Simulation summary

Si<sub>2</sub>S (space group #11); HSE; calculated bandgap: 0.70 eV
Ruddlesden-Popper Sr2TiO4 (space group I4/mmm), Ru substituting for Ti, 1 in 5; GGA-PBEsol; energy of substitution: 6.62 eV
Pb<sub>6</sub>S<sub>2</sub>Te<sub>3</sub>Se (space group #5); GGA-PBEsol (remark: doubtful: the gap is so narrow that the bands may be inverted); reciprocal of the direction-averaged inverse hole effective mass: 0.101 m0
Ni<sub>3</sub>Nb<sub>2</sub>Si (10-10) surface (space group #194), 4.2 Å slab; GGA-PBEsol; average DOS within approximately ±0.2 eV of the Fermi level: 1.306 states/eV per atom